First-principles data

[r2SCAN] ordered In₀.₂Al₀.₈N (Cmc2₁, no. 36): atomic volume = 11.3 Å³/atom
[r2SCAN] Cs₄MgO₈Rb₂TeV₂ (P3̄m1, no. 164): magnetization M = 0.00 Bohr magnetons per atom
[r²SCAN+rVV10] AlIPo (P2₁/c, no. 14): computed electronic band gap = 2.55 eV
[r²SCAN+rVV10] LaRu₂Si₂ (I4/mmm, no. 139): magnetization M = 0.00 Bohr magnetons per atom
[r²SCANh] Mg2Nb2O7 (P1), no spin: computed electronic band gap = 4.75 eV
[SCAN] HfNbO₄ (P2₁, no. 4): formation energy from the elements = -3.25 eV/atom
[r²SCAN+rVV10] AsO₈Tl₂V (Amm2, no. 38) (remark: no self-trapped carrier was found): energy gain on self-trapping of an excess electron = 0.00 eV
[the study of doping limits (r²SCAN, against HSE06's band edges)] AlSbO₄ (aluminum antimonate) (I4₁md, no. 109): E_pin(p-type) − E_VBM = 1.31 eV, n-type doping limit (E_CBM − EF) = -0.01 eV
[r2SCAN] Ba₃O₉Rh₂ (P6₃/mmc, no. 194), (0001) facet: ionization potential = 5.50 eV
[G0W0@r²SCAN] AuInSe₂ (I4̄2m, no. 121), start: r²SCAN: smallest vertical quasi-particle gap at the G₀W₀ level with an r²SCAN reference = 3.00 eV, energy difference between the lowest direct and fundamental quasiparticle gaps (G₀W₀, r²SCAN starting point) = 0.19 eV
[r2SCAN] LiMo₈O₃₂Zn₇ (C2, no. 5) (remark: the magnetic order is undecided): magnetization M = 0.02 Bohr magnetons per atom
[LDA] Cu₄Ni₂Sn₅ (C2/c, no. 15): formation energy from the elements = -0.15 eV/atom
[r2SCAN] B₅MgO₁₀Y (P2₁/c, no. 14): atomic volume = 8.9 Å³/atom
[an independent-particle absorption spectrum (r²SCAN+U+rVV10, shifted to HSE06's gap)] MoO₆TaTh (Pna2₁, no. 33), gap: HSE06, wavelength: 589, thickness: 500: computed absorption onset relative to the band gap = 0.12 eV, n at 589 nm = 2.34, birefringence (λ = 589 nm) = 0.093
[r²SCAN+rVV10] Ba₄Sb₂Te (Cc, no. 9), (010) facet: specific surface energy = 0.67 J m⁻²
[r²SCAN+rVV10] LiAlS2 (P-4m2), (210) surface: specific surface energy = 0.85 J m⁻²
[r2SCAN] CaLaSnSbO7 (Imma): formation energy from the elements = -2.61 eV/atom
[r²SCAN+rVV10] Ba3SrC6 (Pm): atomic volume = 22.2 Å³/atom
[r2SCAN] Sc4Zr2Cu8Be12Zn3 (C2/m), (100) surface: specific surface energy = 2.02 J m⁻²
[the study of a defect (r²SCAN, against HSE06's band edges)] calcium ferrite-type magnesium aluminate (Pnma, no. 62), N at the O position (NO): defect formation enthalpy at mid-gap EF under the growth conditions most favourable to the defect = 1.10 eV
[HSEsol] Mg3Be8SnTe12 (P1): computed electronic band gap = 1.01 eV
[r2SCAN] Al₃CoNb₂ (P6₃/mmc, no. 194): atomic volume = 14.8 Å³/atom
[r²SCAN+rVV10] CsCl-type ruthenium monosilicide: crystallographic density Dx = 8.72 g/cc, energy above the convex hull of competing phases = -74 meV/atom, cohesive energy = 6.42 eV/atom, DOS at EF = 0.12 per eV per atom [observed: density 8.5 g/cm³ (β, B2)]
[r2SCAN] Zr6Co16Ge7 (Fm-3m): atomic volume = 13.4 Å³/atom